SevenNet-0 (machine-learned potential) gives a neutral Pd antisite on the Yb site in CsCl-type PdYb (Pd-rich limit, 32-atom supercell) a formation energy E_f of -0.95 eV.
HSE06 predicts that the neutral Pt vacancy in Pt2MgSi2 (C2/m) (30-atom supercell, referenced to the pure elements) (remark: doubtful: it includes the strain energy of another functional's geometry) has a formation energy E_f of 2.88 eV.